Simulation summary

We ran r²SCAN on ordered Ta$_{0.5}$Nb$_{0.5}$C [R$\bar{3}$m] and found that its width of hyperbolic range is 0.00 eV and its mean interband ε2 from 800 to 2500 nm is 20.
We ran r²SCAN on BaLa3 [P4/mmm] and found that its width of hyperbolic range is 0.00 eV and its mean interband ε2 from 800 to 2500 nm is 46.
We ran r²SCAN on In$_{2}$Ni$_{8}$Sb [C2/m] and found that its width of hyperbolic range is 0.00 eV and its mean interband ε2 from 800 to 2500 nm is 34.
We ran r²SCAN on Ga$_{9}$Ni$_{2}$Ca$_{3}$ [Immm] and found that its width of hyperbolic range is 0.00 eV and its mean interband ε2 from 800 to 2500 nm is 43.
We ran r²SCAN on SnAu$_{6}$Ba$_{2}$Sb [C2/m] and found that its width of hyperbolic range is 0.00 eV and its mean interband ε2 from 800 to 2500 nm is 37.
We ran r²SCAN on Pd$_{5}$NiMg$_{6}$ [Cmmm] and found that its width of hyperbolic range is 0.00 eV and its mean interband ε2 from 800 to 2500 nm is 23.
We ran r²SCAN+rVV10 on La$_{4}$SiBiTe$_{2}$ [P2/m] and found that its width of hyperbolic range is 0.00 eV and its mean interband ε2 from 800 to 2500 nm is 3.4.
When Pd$_{3}$Ca$_{2}$Sb$_{2}$ [C2/m] is calculated with r²SCAN, the width of hyperbolic range is 0.00 eV and the mean interband ε2 from 800 to 2500 nm is 24.